{"compound": "Ti3ZnO", "space_group": "Cmcm", "method": "r²SCAN", "enthalpy of formation [eV atom⁻¹]": -1.30}
{"compound": "samarium manganite", "space_group": "Pnma", "method": "r2SCAN+U", "enthalpy of formation [eV atom⁻¹]": -3.01}
{"compound": "CuMnAsO4", "space_group": "Cmcm", "method": "r2SCAN+U", "enthalpy of formation [eV atom⁻¹]": -1.45}
{"compound": "Ca4YO5", "space_group": "I4/mmm", "method": "r²SCAN", "enthalpy of formation [eV atom⁻¹]": -3.17}
{"compound": "Sc11Nb3O24", "space_group": "P1", "method": "r²SCAN", "enthalpy of formation [eV atom⁻¹]": -3.61}
{"compound": "CsNiV3O9", "space_group": "P-6c2", "method": "r²SCAN", "enthalpy of formation [eV atom⁻¹]": -2.37}
{"compound": "CaCrO3", "space_group": "Pnma", "method": "r2SCAN+U", "enthalpy of formation [eV atom⁻¹]": -2.64}
{"compound": "Pt4Cu2ZnAl", "space_group": "P4/mmm", "method": "r²SCAN", "enthalpy of formation [eV atom⁻¹]": -0.60}